Calculated properties

GGA-PBEsol gives NbWMn2 (P4/mmm) (67% unlike-species pairs, P4/mmm ordering) a bulk elastic modulus of 277 GPa.
GGA-PBEsol predicts that Hf2Se3 (C2/m) (on the lattice of Hf2S3) has a bulk elastic modulus of 134 GPa.